Computed values

With PET-OMat-S (machine-learned potential), we obtain for MgLaCo2Sb2 (space group P-3m1, trigonal) (remark: without LO-TO splitting) a top zone-centre optical mode of 289 cm⁻¹.
With GGA-PBEsol, we obtain for Pt4CoAl5 (space group P4/mmm) (+4.5% shear strain between [001] and [100]) a ⟨dNN⟩ of 2.562 Å, a shortest Pt nearest-neighbour distance of 2.596 Å and a longest center-to-vertex distance in the Pt coordination polyhedron of 3.074 Å.
Calculations on Ir3PtMn (space group R3m, rhombohedral) (under 2.5 GPa) with BLYP yield a net magnetization of 0.2 Bohr magnetons per atom.
Calculations on Ag5Se2Cl (space group C2/m, monoclinic) with GW (G0W0@HSE06) yield a computed Eg^dir of 2.646 eV.
Calculations on FeSi-type RuGe with RPA@r²SCAN yield a ΔEf of -0.3 eV per atom.
With HSE06 hybrid DFT, we obtain for IrNiCu3Al5 (space group P4mm, tetragonal) a computed Eg of 0.0 eV.
Calculations on Ta2VSnSe8 (space group P3m1, trigonal) (-3% [11-20] uniaxial strain) with rev-vdW-DF2 yield an electronic DOS in a window of about ±0.4 eV centered on the Fermi energy of 0.522 states/eV per atom, a spin polarization near EF of 23.52 %, a maximum local spin moment of 1.189 μ_B, a strain-induced change in total energy of 7.377 meV atom⁻¹ and a σ_uniaxial (tensile > 0) of -3.300 GPa.
Calculations on Pt3NiS8 (space group R-3m, rhombohedral) with PBEsol+DMFT yield a computed Eg of 0.0 eV.